Simulation summary

formula	space group	functional	enthalpy of formation [eV/atom]
Mn2TiMoO6	R3	r2SCAN+U	-2.38